Calculated properties

HSE06 predicts that BaBiCuS₂Se in Cmcm has a calculated Eg^dir of 2.239 eV.